DFT results

Hf₂Nb₃Ti₂ in R3̄m / DFT (r2SCAN) / per-atom electron population of the occupied Hf(5d) states: 3.0 / DOS-weighted average of E − E_F over occupied Hf 5d states: -1.66 eV / per-atom electron population of the occupied Ti(3d) states: 2.8 / DOS-weighted average of E − E_F over occupied Ti 3d states: -1.16 eV / per-atom electron population of the occupied Nb(4d) states: 4.4 / DOS-weighted average of E − E_F over occupied Nb 4d states: -1.54 eV
AgBrOPb in P4/nmm / r2SCAN+rVV10 / per-atom electron population of the occupied Ag(4d) states: 9.9 / band center ε_4d − E_VBM of occupied Ag states: -3.67 eV / per-atom electron population of the occupied Pb(6s) states: 1.7 / band center ε_6s − E_VBM of occupied Pb states: -5.89 eV / per-atom electron population of the occupied Pb(6p) states: 1.2 / band center ε_6p − E_VBM of occupied Pb states: -2.23 eV
SrCaAuSi3 in Fmmm / DFT (r2SCAN) / per-atom electron population of the occupied Au(5d) states: 9.7 / DOS-weighted average of E − E_F over occupied Au 5d states: -5.53 eV / per-atom electron population of the occupied Si(3p) states: 3.5 / DOS-weighted average of E − E_F over occupied Si 3p states: -3.14 eV
AgCa₂Sr in P4/mmm / DFT (r2SCAN) / per-atom electron population of the occupied Ag(4d) states: 9.9 / DOS-weighted average of E − E_F over occupied Ag 4d states: -4.95 eV
PrFeO3 in Pnma / r2SCAN+U / per-atom electron population of the occupied Pr(5d) states: 1.2 / band center ε_5d − E_VBM of occupied Pr states: -2.98 eV / per-atom electron population of the occupied Fe(3d) states: 5.7 / band center ε_3d − E_VBM of occupied Fe states: -5.46 eV / per-atom electron population of the occupied O(2p) states: 5.0 / band center ε_2p − E_VBM of occupied O states: -2.46 eV
Ni₂PdZn₃Zr₃ in P6̄2m / DFT (r2SCAN) / per-atom electron population of the occupied Zn(3d) states: 9.9 / DOS-weighted average of E − E_F over occupied Zn 3d states: -7.28 eV
Co(NO₃)₂·2H₂O in P2₁/c / r2SCAN+U+rVV10 / per-atom electron population of the occupied Co(3d) states: 7.2 / band center ε_3d − E_VBM of occupied Co states: -2.06 eV / per-atom electron population of the occupied N(2p) states: 1.8 / band center ε_2p − E_VBM of occupied N states: -8.14 eV / per-atom electron population of the occupied H(1s) states: 0.4 / band center ε_1s − E_VBM of occupied H states: -7.33 eV
La5GeBi4 in I4/m / r2SCAN+rVV10 / per-atom electron population of the occupied La(5d) states: 2.0 / per-atom electron population of the occupied La(4f) states: 0.1 / DOS-weighted average of E − E_F over occupied La 4f states: -0.80 eV / per-atom electron population of the occupied Ge(4s) states: 1.5 / DOS-weighted average of E − E_F over occupied Ge 4s states: -7.00 eV / per-atom electron population of the occupied Ge(4p) states: 3.1
C₈H₁₆CuF₆N₄O₄ in C2/c / r2SCAN+rVV10 / per-atom electron population of the occupied N(2p) states: 4.1 / band center ε_2p − E_VBM of occupied N states: -6.23 eV / per-atom electron population of the occupied H(1s) states: 0.6 / band center ε_1s − E_VBM of occupied H states: -6.76 eV / per-atom electron population of the occupied Cu(3d) states: 9.3 / band center ε_3d − E_VBM of occupied Cu states: -2.27 eV
AsGaV₆ in Pm3̄ / DFT (r2SCAN) / per-atom electron population of the occupied As(4s) states: 1.5 / DOS-weighted average of E − E_F over occupied As 4s states: -12.51 eV / per-atom electron population of the occupied As(4p) states: 3.8 / DOS-weighted average of E − E_F over occupied As 4p states: -4.80 eV
double perovskite Ba₂MoO₆Zn / DFT (r2SCAN) / per-atom electron population of the occupied O(2p) states: 5.1 / band center ε_2p − E_VBM of occupied O states: -1.97 eV
AgCrGa₂Rh₄ in P4/mmm / DFT (r2SCAN) / per-atom electron population of the occupied Cr(3d) states: 4.8 / DOS-weighted average of E − E_F over occupied Cr 3d states: -2.29 eV / per-atom electron population of the occupied Rh(4d) states: 8.4 / DOS-weighted average of E − E_F over occupied Rh 4d states: -2.55 eV / per-atom electron population of the occupied Ag(4d) states: 9.7 / DOS-weighted average of E − E_F over occupied Ag 4d states: -4.75 eV